Calculated properties

At the LAK on r2SCAN geometries level, a Zn atom (bonded to 4 O at 1.97 to 2.02 Å) in InGaZnO₄ in a low-density amorphous state at 4.75 g/cm³ (defect-free, quenched sample 5) (remark: such values missed their lab check; a learned potential made the glass) shows a quadrupole coupling C_Q of ⁶⁷Zn of 29.9 MHz.